Simulation summary

Compound, Symmetry, Theory, Formation enthalpy [eV per atom]
C11H15AuCl2N2O2, P1, r2SCAN+D3(BJ)-ATM, -0.3